DFT results

crystal; space group; case; theory; remark; result
orthorhombic ordered Ge0.5Si0.5O2; C2221; -; WC; -; calculated smallest direct gap 4.071 eV
perovskite MgGeO3; Pnma; (100) surface, 5.1 Å film; PBEsol; -; "mean distance to the nearest neighbour 1.867 Å; distance between the film's outermost nuclei 4.470 Å; shortest distance between two atoms 1.781 Å"
In2AlP2Sb; Imm2; (010) surface, 8.6 Å film; PBE; -; calculated band gap 0.6 eV
orthorhombic Co2Ni2PtCuAl6; Pmm2; -; PBE; -; calculated band gap 0.0 eV
orthorhombic ordered PtGe0.5Si0.5; Pmc21; (010) slab, 18.3 Å film; PBE; -; "mean distance to the nearest neighbour 2.429 Å; distance between the film's outermost nuclei 16.80 Å; shortest distance between two atoms 2.341 Å"
GeSb2SeTe3; R3m; -; LDA; doubtful: the gap is so narrow that the bands may be inverted; mean electron effective mass 0.14 m_e
rhombohedral NbS2; R-3m; two-dimensional crystal, 3 layers; PBE+D3(BJ); -; cleavage energy 0.6 J/m2
tetragonal ordered In0.6Ga0.4P; I-4m2; (100) slab, 4.1 Å film; PBE; -; calculated band gap 1.4 eV